Computed values

Formula & Space group & Case & Method & Remark & Result \\
\hline
monoclinic Ga₆AsSb₅ & #8 & aluminum at the gallium position (Al_{Ga}) (site 6 of 6), substituted fraction x = 1/18 & revPBE & doubtful: it includes the strain energy of another functional's geometry & substitution energy -0.01 eV \\
alpha-Fe₂O₃ (0001) & - & film thickness 8.8 Å & DFT (LDA) & doubtful: the cells may be in different spin or electronic states, so their differences needn't come from the stated change & net moment 1.08 μB per atom \\
InAl2Sb3 & P3m1 & - & HSE06@PBE & - & theoretical band gap 1.27 eV \\
RuIr & R-3m & Pt substituting for Ru, 1 in 16 & DFT-PBEsol & - & substitution energy -0.05 eV \\
rock salt SnSe & #225 & bismuth at the tin position (Bi_{Sn}), x_Bi = 12.5% & vdW-DF-cx & - & theoretical gap between filled and empty levels 0.000 eV \\
trigonal Al₃Ga₃P₂As₄ & #156 & - & HSE06@PBE & - & theoretical widest gap near the Fermi level 1.766 eV; theoretical gap between filled and empty levels 1.766 eV \\
trigonal Ge₃SSeTe & #156 & neutral sulfur on the tellurium site (S_{Te}), 24-atom simulation cell & DFT-PBEsol & - & mean outward shift of the defect site's first shell of neighbours -0.098 Å; largest shift of a host atom 0.191 Å \\
ZrSnSi2O8 & Cm & - & DFT (r2SCAN) & doubtful: it includes the strain energy of another functional's geometry & energy of mixing from ZrSi3O8 and ZrSn3O8 in the Fmm2 structure -9.229 meV/atom \\
rhombohedral Y₂GeI₂ & #166 & - & r²SCAN+D3(BJ)+SOC & doubtful: it includes the strain energy of another functional's geometry & energy of formation -1.61 eV per atom \\
orthorhombic TaVO₄ & #65 & - & revTPSS & - & density of states within about 0.4 eV of the Fermi level 0.416 states/eV per atom; spin polarisation near the Fermi level 91.65 %; largest spin moment on one atom 1.767 μB \\
triclinic Li₄SeSO₈ & #2 & - & DFT-PBE & doubtful: it includes the strain energy of another functional's geometry & energy of mixing from Li2SO4 and Li2SeO4 in the P21/c structure 3.075 meV/atom \\
ZrSeTe & R3m & - & rSCAN & doubtful: it includes the strain energy of another functional's geometry & energy of formation -1.17 eV per atom \\